{"formula": "Pd2TiAl(0001) slab", "sg": "No. 194", "xc": "DFT-r2SCAN", "surface energy γ [J m⁻²]": 1.72}
{"formula": "Pt2In2Sn", "sg": "P63/mmc", "xc": "DFT-r2SCAN", "net magnetic moment μ [μB/atom]": 0.00}